Relaxed structures from a DFT study of Zn at the coincidence interface of Ir(111) with Ti-terminated TiN(111)

They can include metastable forms and reference structures, such as a clean host or a free molecule. Learned potentials proposed many of the starting structures, and made any amorphous part.

A slab (Ir95N39Ti52Zn, net moment 8.3 μB), relaxed in r2SCAN with the first 42 atoms held:
187
Lattice="10.8748 0 0 -5.4374 9.4178 0 0 0 33.45" pbc="T T F"
N 9.21 0.513 12.511
N 1.273 1.18 12.511
N 4.221 1.892 12.548
N 7.12 2.71 12.548
N -0.82 3.412 12.482
N 2.065 4.091 12.491
N 4.962 4.812 12.548
N -2.931 5.579 12.491
N -0.003 6.277 12.458
N 2.887 7.002 12.482
N 5.82 7.72 12.511
N -2.076 8.417 12.482
N 0.857 9.162 12.491
Ti 2.953 0.66 13.664
Ti 5.983 1.402 13.664
Ti 8.821 2.228 13.664
Ti 0.802 2.857 13.676
Ti 3.657 3.531 13.664
Ti 6.663 4.481 13.664
Ti -1.256 5.127 13.667
Ti 1.619 5.767 13.667
Ti 4.529 6.525 13.664
Ti -3.367 7.29 13.676
Ti -0.372 7.937 13.667
Ti 2.556 8.684 13.676
Ti 5.435 9.417 13.651
Ir -0.034 1.551 15.805
Ir -1.351 3.859 15.848
Ir -0.003 6.277 15.814
Ir 2.764 6.319 15.848
Ir 4.106 8.614 15.805
Ir -4.081 8.667 15.805
Ir -1.423 8.653 15.848
Ir 8.103 1.493 15.865
Ir 2.675 1.649 15.865
Ir 1.406 3.979 15.853
Ir -2.698 6.206 15.853
Ir 5.525 6.271 15.865
Ir 1.283 8.647 15.853
Ir 5.364 1.596 15.988
Ir 6.804 3.847 15.988
Ir 4.135 3.97 15.988
Ti 2.924 0.724 6.503
Ti 5.852 1.449 6.508
Ti 8.779 2.172 6.503
Ti 0.834 2.896 6.502
Ti 3.762 3.62 6.509
Ti 6.687 4.344 6.509
Ti -1.259 5.067 6.503
Ti 1.672 5.795 6.503
Ti 4.598 6.518 6.503
Ti -3.351 7.243 6.502
Ti -0.424 7.97 6.503
Ti 2.506 8.693 6.502
Ti 5.434 9.417 6.5
N 4.599 0.241 7.615
N 7.526 0.969 7.614
N -0.42 1.69 7.61
N 2.51 2.411 7.615
N 5.434 3.138 7.619
N 8.36 3.863 7.615
N 0.416 4.585 7.61
N 3.343 5.31 7.615
N 6.267 6.034 7.615
N -1.678 6.76 7.61
N 1.252 7.486 7.61
N 4.178 8.21 7.61
N -3.768 8.931 7.61
Ti 9.199 0.485 8.817
Ti 1.254 1.204 8.817
Ti 4.184 1.93 8.829
Ti 7.106 2.66 8.829
Ti -0.842 3.381 8.82
Ti 2.087 4.098 8.818
Ti 5.013 4.824 8.829
Ti -2.935 5.556 8.818
Ti -0.003 6.277 8.812
Ti 2.925 6.998 8.82
Ti 5.849 7.725 8.817
Ti -2.091 8.452 8.82
Ti 0.839 9.177 8.818
N 2.929 0.716 10.066
N 5.856 1.452 10.075
N 8.783 2.179 10.066
N 0.84 2.892 10.06
N 3.763 3.615 10.076
N 6.683 4.346 10.076
N -1.259 5.07 10.055
N 1.67 5.793 10.054
N 4.589 6.518 10.066
N -3.356 7.239 10.06
N -0.421 7.968 10.054
N 2.506 8.7 10.06
N 5.434 9.416 10.063
Ti 4.613 0.233 11.319
Ti 7.543 0.978 11.312
Ti -0.409 1.695 11.296
Ti 2.509 2.391 11.312
Ti 8.36 3.878 11.319
Ti 0.423 4.586 11.309
Ti 3.33 5.301 11.318
Ti 6.251 6.044 11.312
Ti -1.68 6.753 11.309
Ti 1.249 7.492 11.309
Ti 4.168 8.217 11.297
Ti -3.768 8.919 11.297
Ti 5.434 3.137 11.352
Ir 1.343 0.805 18.111
Ir 9.503 0.764 18.112
Ir 0.006 3.153 18.117
Ir 2.712 3.185 18.149
Ir -1.342 5.48 18.134
Ir 1.358 5.517 18.134
Ir 6.836 5.473 18.148
Ir -2.713 7.832 18.115
Ir -0.024 7.835 18.135
Ir 2.699 7.847 18.115
Ir 5.458 7.848 18.119
Ir 4.027 0.777 18.161
Ir 6.763 0.756 18.158
Ir 5.435 3.149 18.198
Ir 8.178 3.104 18.154
Ir 4.093 5.531 18.153
Ir 8.15 0.001 20.339
Ir -1.349 2.341 20.344
Ir 1.359 2.354 20.342
Ir 0.008 4.705 20.343
Ir -1.37 7.054 20.343
Ir 1.355 7.072 20.343
Ir 4.083 7.08 20.349
Ir 6.791 7.061 20.346
Ir -2.735 9.414 20.342
Ir -0.022 9.415 20.35
Ir 5.436 9.413 20.337
Ir 6.795 2.343 20.36
Ir 4.069 2.355 20.36
Ir -2.708 4.693 20.352
Ir 2.724 4.727 20.353
Ir 5.443 4.711 20.362
Ir -0.001 1.552 22.58
Ir 2.713 1.566 22.575
Ir 5.435 1.565 22.575
Ir 8.159 1.567 22.575
Ir -1.358 3.921 22.568
Ir 1.357 3.921 22.567
Ir 4.074 3.924 22.574
Ir 6.798 3.923 22.575
Ir -2.732 6.284 22.575
Ir -0.002 6.277 22.562
Ir 2.729 6.287 22.574
Ir 5.435 6.274 22.578
Ir -4.075 8.635 22.576
Ir -1.363 8.629 22.568
Ir 1.357 8.631 22.567
Ir 4.07 8.639 22.577
Ir 1.367 0.794 24.791
Ir 4.08 0.784 24.774
Ir 6.791 0.785 24.772
Ir 9.507 0.794 24.791
Ir 0.001 3.138 24.783
Ir 2.715 3.14 24.777
Ir 5.436 3.132 24.774
Ir 8.159 3.137 24.779
Ir -1.359 5.49 24.781
Ir 1.358 5.494 24.78
Ir 4.07 5.48 24.788
Ir 6.802 5.478 24.788
Ir -2.706 7.847 24.787
Ir -0.003 7.843 24.775
Zn 5.436 7.847 24.758
Ir 2.702 7.85 24.787
Ir 4.077 2.352 26.949
Ir 6.796 2.353 26.949
Ir 5.435 4.717 26.945
Ir 4.088 7.069 26.922
Ir 6.783 7.067 26.924
Ir -2.729 9.41 26.945
Ir -0.002 9.416 26.948
Ir 2.726 9.413 26.946
Ir 5.436 9.402 26.925
Ir 1.364 2.352 26.955
Ir 9.512 2.352 26.956
Ir 0 4.707 26.953
Ir 2.72 4.705 26.953
Ir 8.154 4.703 26.953
Ir -1.359 7.063 26.951
Ir 1.356 7.066 26.952

A slab (Ir96N39Ti52Zn, net moment 8.3 μB), relaxed in r2SCAN with the first 42 atoms held:
188
Lattice="10.8748 0 0 -5.4374 9.4178 0 0 0 33.45" pbc="T T F"
N 9.21 0.513 12.511
N 1.273 1.18 12.511
N 4.221 1.892 12.548
N 7.12 2.71 12.548
N -0.82 3.412 12.482
N 2.065 4.091 12.491
N 4.962 4.812 12.548
N -2.931 5.579 12.491
N -0.003 6.277 12.458
N 2.887 7.002 12.482
N 5.82 7.72 12.511
N -2.076 8.417 12.482
N 0.857 9.162 12.491
Ti 2.953 0.66 13.664
Ti 5.983 1.402 13.664
Ti 8.821 2.228 13.664
Ti 0.802 2.857 13.676
Ti 3.657 3.531 13.664
Ti 6.663 4.481 13.664
Ti -1.256 5.127 13.667
Ti 1.619 5.767 13.667
Ti 4.529 6.525 13.664
Ti -3.367 7.29 13.676
Ti -0.372 7.937 13.667
Ti 2.556 8.684 13.676
Ti 5.435 9.417 13.651
Ir -0.034 1.551 15.805
Ir -1.351 3.859 15.848
Ir -0.003 6.277 15.814
Ir 2.764 6.319 15.848
Ir 4.106 8.614 15.805
Ir -4.081 8.667 15.805
Ir -1.423 8.653 15.848
Ir 8.103 1.493 15.865
Ir 2.675 1.649 15.865
Ir 1.406 3.979 15.853
Ir -2.698 6.206 15.853
Ir 5.525 6.271 15.865
Ir 1.283 8.647 15.853
Ir 5.364 1.596 15.988
Ir 6.804 3.847 15.988
Ir 4.135 3.97 15.988
Ti 2.924 0.724 6.504
Ti 5.852 1.449 6.509
Ti 8.779 2.172 6.504
Ti 0.834 2.896 6.503
Ti 3.762 3.621 6.509
Ti 6.687 4.344 6.509
Ti -1.259 5.067 6.503
Ti 1.672 5.795 6.503
Ti 4.598 6.518 6.504
Ti -3.351 7.243 6.503
Ti -0.423 7.97 6.503
Ti 2.506 8.693 6.503
Ti 5.434 9.417 6.5
N 4.599 0.241 7.615
N 7.526 0.969 7.615
N -0.419 1.69 7.61
N 2.51 2.411 7.615
N 5.434 3.138 7.619
N 8.361 3.863 7.615
N 0.416 4.585 7.611
N 3.343 5.31 7.615
N 6.267 6.034 7.615
N -1.678 6.76 7.61
N 1.252 7.486 7.611
N 4.178 8.21 7.61
N -3.768 8.931 7.611
Ti 9.199 0.485 8.817
Ti 1.255 1.204 8.818
Ti 4.185 1.93 8.829
Ti 7.106 2.66 8.829
Ti -0.842 3.381 8.82
Ti 2.087 4.098 8.819
Ti 5.013 4.824 8.829
Ti -2.935 5.556 8.818
Ti -0.003 6.277 8.812
Ti 2.925 6.998 8.82
Ti 5.85 7.725 8.817
Ti -2.091 8.452 8.82
Ti 0.839 9.177 8.818
N 2.929 0.716 10.066
N 5.856 1.452 10.076
N 8.784 2.179 10.066
N 0.84 2.892 10.06
N 3.763 3.615 10.076
N 6.683 4.346 10.076
N -1.259 5.07 10.055
N 1.67 5.793 10.055
N 4.589 6.518 10.066
N -3.356 7.239 10.06
N -0.421 7.968 10.055
N 2.506 8.7 10.06
N 5.434 9.416 10.064
Ti 4.613 0.233 11.319
Ti 7.543 0.977 11.312
Ti -0.409 1.695 11.297
Ti 2.509 2.392 11.312
Ti 8.36 3.878 11.319
Ti 0.423 4.586 11.309
Ti 3.329 5.301 11.318
Ti 6.251 6.044 11.312
Ti -1.68 6.753 11.309
Ti 1.249 7.492 11.309
Ti 4.168 8.217 11.297
Ti -3.768 8.919 11.297
Ti 5.434 3.138 11.352
Ir 1.344 0.803 18.114
Ir 9.502 0.764 18.115
Ir 0.006 3.152 18.118
Ir -1.343 5.479 18.135
Ir 1.357 5.517 18.134
Ir -2.714 7.833 18.118
Ir -0.026 7.837 18.134
Ir 2.699 7.848 18.118
Ir 5.457 7.848 18.115
Ir 4.032 0.783 18.155
Ir 6.755 0.76 18.151
Ir 5.435 3.138 18.197
Ir 8.175 3.103 18.159
Ir 2.713 3.183 18.15
Ir 4.094 5.53 18.155
Ir 6.833 5.471 18.155
Ir 8.152 -0.001 20.343
Ir 10.873 -0.001 20.334
Ir -1.347 2.34 20.345
Ir 1.359 2.353 20.343
Ir 0.009 4.705 20.344
Ir -1.369 7.056 20.345
Ir 1.354 7.072 20.343
Ir 4.079 7.08 20.345
Ir 6.794 7.063 20.343
Ir -2.738 9.413 20.345
Ir 6.797 2.342 20.364
Ir 4.064 2.355 20.364
Ir -2.707 4.694 20.354
Ir 2.722 4.726 20.354
Ir 5.441 4.715 20.365
Ir -0.022 9.413 20.354
Ir -0.004 1.567 22.576
Ir 2.715 1.567 22.578
Ir 5.438 1.568 22.574
Ir 8.154 1.569 22.575
Ir -1.363 3.923 22.567
Ir 1.356 3.921 22.568
Ir 4.078 3.927 22.574
Ir 6.797 3.923 22.589
Ir -2.722 6.273 22.567
Ir -0.004 6.276 22.564
Ir 2.718 6.28 22.57
Ir 5.435 6.278 22.574
Ir -4.083 8.63 22.576
Ir -1.366 8.631 22.568
Ir 1.357 8.633 22.569
Ir 4.078 8.634 22.575
Ir 1.356 0.783 24.807
Ir 4.064 0.783 24.783
Ir 6.794 0.78 24.783
Ir 9.525 0.783 24.787
Ir 0.004 3.129 24.782
Ir 2.711 3.13 24.783
Ir 5.428 3.135 24.788
Ir 8.163 3.132 24.786
Ir -1.359 5.492 24.78
Ir 1.356 5.493 24.772
Ir 4.073 5.496 24.784
Ir 6.794 5.5 24.786
Ir -0.006 7.846 24.773
Ir 2.716 7.849 24.776
Ir -2.728 7.854 24.782
Ir 5.44 7.857 24.787
Ir -1.355 7.054 26.949
Ir 1.357 7.063 26.946
Ir 8.144 0 26.954
Ir 1.357 2.42 26.986
Ir 4.091 2.361 26.953
Ir 6.795 2.354 26.953
Ir 9.498 2.363 26.954
Ir -0.004 4.716 26.95
Ir 2.721 4.718 26.951
Ir 5.435 4.707 26.953
Ir 8.153 4.706 26.951
Ir 6.794 7.042 26.954
Ir 4.07 7.055 26.954
Ir -2.664 9.382 26.985
Ir 0.006 9.414 26.951
Ir 5.378 9.385 26.988
Zn 1.359 0.783 28.897

A slab (Ir96N39Ti52Zn, net moment 6.8 μB), relaxed in r2SCAN with the first 42 atoms held:
188
Lattice="10.8748 0 0 -5.4374 9.4178 0 0 0 33.45" pbc="T T F"
N 9.21 0.513 12.511
N 1.273 1.18 12.511
N 4.221 1.892 12.548
N 7.12 2.71 12.548
N -0.82 3.412 12.482
N 2.065 4.091 12.491
N 4.962 4.812 12.548
N -2.931 5.579 12.491
N -0.003 6.277 12.458
N 2.887 7.002 12.482
N 5.82 7.72 12.511
N -2.076 8.417 12.482
N 0.857 9.162 12.491
Ti 2.953 0.66 13.664
Ti 5.983 1.402 13.664
Ti 8.821 2.228 13.664
Ti 0.802 2.857 13.676
Ti 3.657 3.531 13.664
Ti 6.663 4.481 13.664
Ti -1.256 5.127 13.667
Ti 1.619 5.767 13.667
Ti 4.529 6.525 13.664
Ti -3.367 7.29 13.676
Ti -0.372 7.937 13.667
Ti 2.556 8.684 13.676
Ti 5.435 9.417 13.651
Ir -0.034 1.551 15.805
Ir -1.351 3.859 15.848
Ir -0.003 6.277 15.814
Ir 2.764 6.319 15.848
Ir 4.106 8.614 15.805
Ir -4.081 8.667 15.805
Ir -1.423 8.653 15.848
Ir 8.103 1.493 15.865
Ir 2.675 1.649 15.865
Ir 1.406 3.979 15.853
Ir -2.698 6.206 15.853
Ir 5.525 6.271 15.865
Ir 1.283 8.647 15.853
Ir 5.364 1.596 15.988
Ir 6.804 3.847 15.988
Ir 4.135 3.97 15.988
Zn -0.006 6.278 4.553
Ti 2.923 0.721 6.496
Ti 5.852 1.445 6.503
Ti 8.783 2.172 6.495
Ti 0.828 2.917 6.492
Ti 3.759 3.622 6.503
Ti 6.69 4.347 6.503
Ti -1.267 5.056 6.529
Ti 1.686 5.793 6.529
Ti 4.596 6.521 6.495
Ti -3.33 7.238 6.492
Ti -0.429 7.983 6.529
Ti 2.492 8.678 6.492
Ti 5.434 9.416 6.488
N 4.595 0.252 7.619
N 7.53 0.966 7.606
N -0.416 1.69 7.6
N 2.506 2.409 7.606
N 5.434 3.138 7.614
N 8.353 3.854 7.619
N 0.417 4.587 7.62
N 3.355 5.308 7.619
N 6.267 6.038 7.606
N -1.677 6.759 7.62
N 1.251 7.486 7.62
N 4.176 8.214 7.6
N -3.77 8.928 7.6
Ti 9.2 0.484 8.809
Ti 1.254 1.204 8.809
Ti 4.183 1.927 8.825
Ti 7.108 2.66 8.825
Ti -0.844 3.376 8.823
Ti 2.09 4.097 8.823
Ti 5.012 4.827 8.825
Ti -2.938 5.555 8.822
Ti -0.003 6.277 8.83
Ti 2.93 6.999 8.823
Ti 5.85 7.726 8.809
Ti -2.095 8.456 8.823
Ti 0.839 9.18 8.823
N 2.927 0.718 10.065
N 5.856 1.454 10.075
N 8.783 2.176 10.065
N 0.84 2.891 10.057
N 3.765 3.615 10.075
N 6.682 4.345 10.075
N -1.26 5.067 10.057
N 1.673 5.793 10.057
N 4.592 6.519 10.064
N -3.357 7.239 10.057
N -0.422 7.97 10.057
N 2.507 8.7 10.057
N 5.434 9.416 10.058
Ti 4.613 0.233 11.318
Ti 7.544 0.977 11.31
Ti -0.408 1.695 11.294
Ti 2.508 2.391 11.31
Ti 5.434 3.138 11.349
Ti 8.36 3.878 11.318
Ti 0.422 4.585 11.311
Ti 3.33 5.302 11.318
Ti 6.251 6.045 11.31
Ti -1.681 6.754 11.311
Ti 1.25 7.491 11.311
Ti 4.168 8.218 11.295
Ti -3.769 8.919 11.295
Ir 1.344 0.803 18.115
Ir 9.502 0.763 18.116
Ir 0.006 3.152 18.119
Ir -1.343 5.479 18.135
Ir 1.357 5.517 18.135
Ir -2.714 7.833 18.119
Ir -0.025 7.837 18.136
Ir 2.699 7.848 18.119
Ir 5.457 7.848 18.115
Ir 4.033 0.783 18.156
Ir 6.756 0.759 18.151
Ir 5.434 3.138 18.193
Ir 8.176 3.103 18.156
Ir 2.713 3.184 18.151
Ir 4.094 5.53 18.155
Ir 6.833 5.472 18.151
Ir 8.152 0 20.343
Ir -1.349 2.341 20.345
Ir 1.36 2.354 20.343
Ir 0.008 4.705 20.345
Ir -1.369 7.055 20.344
Ir 1.355 7.072 20.345
Ir 4.08 7.079 20.345
Ir 6.795 7.06 20.343
Ir -2.737 9.412 20.345
Ir 5.435 9.417 20.334
Ir 6.797 2.344 20.364
Ir 4.068 2.356 20.364
Ir -2.708 4.693 20.354
Ir 2.723 4.726 20.354
Ir 5.443 4.714 20.364
Ir -0.021 9.413 20.354
Ir -0.001 1.566 22.577
Ir 2.713 1.566 22.578
Ir 5.435 1.566 22.578
Ir 8.159 1.566 22.578
Ir -1.358 3.921 22.571
Ir 1.357 3.922 22.57
Ir 4.074 3.925 22.578
Ir 6.797 3.923 22.578
Ir -2.721 6.278 22.57
Ir -0.002 6.277 22.564
Ir 2.717 6.281 22.571
Ir 5.435 6.282 22.578
Ir -4.083 8.632 22.577
Ir -1.365 8.631 22.571
Ir 1.358 8.632 22.57
Ir 4.078 8.634 22.577
Ir 1.357 0.782 24.786
Ir 4.075 0.782 24.783
Ir 6.795 0.783 24.783
Ir 9.515 0.783 24.787
Ir 0.001 3.138 24.782
Ir 2.717 3.139 24.782
Ir 5.436 3.138 24.784
Ir 8.157 3.137 24.783
Ir -1.359 5.491 24.78
Ir 1.357 5.495 24.779
Ir 4.076 5.495 24.783
Ir 6.796 5.493 24.782
Ir -2.721 7.845 24.782
Ir -0.004 7.846 24.779
Ir 2.716 7.848 24.783
Ir 5.435 7.848 24.787
Ir 8.154 0.001 26.956
Ir -1.359 2.353 26.956
Ir 1.361 2.353 26.956
Ir 4.077 2.352 26.954
Ir 6.796 2.353 26.954
Ir 0.001 4.707 26.952
Ir 2.719 4.708 26.953
Ir 5.436 4.707 26.954
Ir 8.156 4.706 26.953
Ir -1.361 7.06 26.952
Ir 1.358 7.063 26.952
Ir 4.076 7.063 26.956
Ir 6.795 7.06 26.956
Ir -2.72 9.415 26.956
Ir -0.002 9.417 26.953
Ir 5.436 9.417 26.958

A slab (Ir96N39Ti52Zn, net moment 6.8 μB), relaxed in r2SCAN with the first 42 atoms held:
188
Lattice="10.8748 0 0 -5.4374 9.4178 0 0 0 33.45" pbc="T T F"
N 9.21 0.513 12.511
N 1.273 1.18 12.511
N 4.221 1.892 12.548
N 7.12 2.71 12.548
N -0.82 3.412 12.482
N 2.065 4.091 12.491
N 4.962 4.812 12.548
N -2.931 5.579 12.491
N -0.003 6.277 12.458
N 2.887 7.002 12.482
N 5.82 7.72 12.511
N -2.076 8.417 12.482
N 0.857 9.162 12.491
Ti 2.953 0.66 13.664
Ti 5.983 1.402 13.664
Ti 8.821 2.228 13.664
Ti 0.802 2.857 13.676
Ti 3.657 3.531 13.664
Ti 6.663 4.481 13.664
Ti -1.256 5.127 13.667
Ti 1.619 5.767 13.667
Ti 4.529 6.525 13.664
Ti -3.367 7.29 13.676
Ti -0.372 7.937 13.667
Ti 2.556 8.684 13.676
Ti 5.435 9.417 13.651
Ir -0.034 1.551 15.805
Ir -1.351 3.859 15.848
Ir -0.003 6.277 15.814
Ir 2.764 6.319 15.848
Ir 4.106 8.614 15.805
Ir -4.081 8.667 15.805
Ir -1.423 8.653 15.848
Ir 8.103 1.493 15.865
Ir 2.675 1.649 15.865
Ir 1.406 3.979 15.853
Ir -2.698 6.206 15.853
Ir 5.525 6.271 15.865
Ir 1.283 8.647 15.853
Ir 5.364 1.596 15.988
Ir 6.804 3.847 15.988
Ir 4.135 3.97 15.988
Zn 5.435 3.136 4.541
Ti 2.933 0.733 6.494
Ti 5.856 1.441 6.54
Ti 8.768 2.173 6.494
Ti 0.84 2.903 6.494
Ti 3.755 3.62 6.54
Ti 6.692 4.351 6.54
Ti -1.268 5.072 6.496
Ti 1.672 5.784 6.497
Ti 4.602 6.506 6.494
Ti -3.347 7.233 6.494
Ti -0.414 7.974 6.497
Ti 2.497 8.694 6.494
Ti 5.434 9.416 6.488
N 4.593 0.235 7.616
N 7.535 0.966 7.616
N -0.422 1.692 7.597
N 2.504 2.405 7.616
N 5.435 3.137 7.641
N 8.368 3.86 7.615
N 0.411 4.585 7.606
N 3.342 5.317 7.615
N 6.266 6.042 7.617
N -1.674 6.764 7.606
N 1.255 7.48 7.606
N 4.177 8.205 7.597
N -3.763 8.932 7.597
Ti 9.198 0.484 8.811
Ti 1.255 1.204 8.81
Ti 4.184 1.926 8.842
Ti 7.109 2.66 8.842
Ti -0.845 3.379 8.814
Ti 2.082 4.099 8.821
Ti 5.012 4.826 8.842
Ti -2.931 5.561 8.821
Ti -0.003 6.277 8.808
Ti 2.928 6.996 8.814
Ti 5.85 7.723 8.811
Ti -2.091 8.455 8.814
Ti 0.841 9.171 8.821
N 2.926 0.713 10.066
N 5.857 1.451 10.08
N 8.788 2.177 10.065
N 0.839 2.89 10.058
N 3.763 3.615 10.08
N 6.684 4.346 10.08
N -1.257 5.069 10.053
N 1.67 5.795 10.053
N 4.589 6.522 10.066
N -3.357 7.241 10.058
N -0.422 7.966 10.053
N 2.509 8.699 10.058
N 5.435 9.416 10.06
Ti 4.614 0.232 11.318
Ti 7.543 0.977 11.311
Ti -0.408 1.695 11.293
Ti 2.509 2.392 11.311
Ti 8.361 3.879 11.318
Ti 0.422 4.585 11.307
Ti 3.329 5.301 11.318
Ti 6.251 6.043 11.311
Ti -1.68 6.754 11.307
Ti 1.25 7.491 11.307
Ti 4.168 8.217 11.293
Ti -3.768 8.919 11.293
Ti 5.434 3.137 11.357
Ir 1.345 0.803 18.115
Ir 9.503 0.763 18.115
Ir 0.007 3.153 18.118
Ir -1.342 5.479 18.135
Ir 1.358 5.517 18.135
Ir -2.713 7.833 18.119
Ir -0.024 7.837 18.136
Ir 2.7 7.848 18.118
Ir 5.458 7.848 18.115
Ir 4.034 0.783 18.156
Ir 6.757 0.759 18.152
Ir 5.435 3.138 18.193
Ir 8.177 3.103 18.155
Ir 2.714 3.184 18.151
Ir 4.095 5.53 18.155
Ir 6.834 5.472 18.151
Ir 8.153 0 20.343
Ir -1.348 2.342 20.345
Ir 1.361 2.354 20.343
Ir 0.009 4.705 20.345
Ir -1.368 7.055 20.345
Ir 1.356 7.073 20.345
Ir 4.081 7.079 20.345
Ir 6.796 7.06 20.343
Ir -2.736 9.412 20.346
Ir 5.436 9.417 20.334
Ir 6.798 2.344 20.364
Ir 4.069 2.356 20.364
Ir -2.707 4.693 20.354
Ir 2.724 4.726 20.354
Ir 5.444 4.714 20.364
Ir -0.02 9.414 20.354
Ir 0 1.566 22.577
Ir 2.714 1.566 22.578
Ir 5.436 1.566 22.578
Ir 8.16 1.566 22.578
Ir -1.357 3.921 22.571
Ir 1.358 3.922 22.57
Ir 4.076 3.925 22.578
Ir 6.799 3.923 22.578
Ir -2.72 6.278 22.571
Ir -0.001 6.277 22.565
Ir 2.718 6.281 22.571
Ir 5.437 6.282 22.578
Ir -4.081 8.632 22.577
Ir -1.363 8.631 22.571
Ir 1.359 8.632 22.57
Ir 4.079 8.634 22.577
Ir 1.359 0.783 24.786
Ir 4.077 0.782 24.783
Ir 6.797 0.783 24.783
Ir 9.517 0.783 24.787
Ir 0.002 3.138 24.782
Ir 2.718 3.139 24.782
Ir 5.438 3.139 24.784
Ir 8.159 3.137 24.783
Ir -1.357 5.491 24.78
Ir 1.359 5.495 24.779
Ir 4.078 5.495 24.783
Ir 6.798 5.493 24.782
Ir -2.719 7.845 24.782
Ir -0.002 7.846 24.779
Ir 2.717 7.849 24.783
Ir 5.437 7.848 24.787
Ir 0.001 -0.001 26.958
Ir 5.437 -0.001 26.953
Ir 8.156 0.001 26.956
Ir -1.357 2.354 26.956
Ir 1.363 2.353 26.956
Ir 4.079 2.353 26.954
Ir 6.797 2.354 26.954
Ir -2.717 4.707 26.953
Ir 0.003 4.708 26.953
Ir 2.72 4.709 26.953
Ir 5.438 4.708 26.954
Ir -1.359 7.061 26.952
Ir 1.36 7.064 26.952
Ir 4.078 7.063 26.956
Ir 6.796 7.061 26.956
Ir -2.718 9.415 26.956
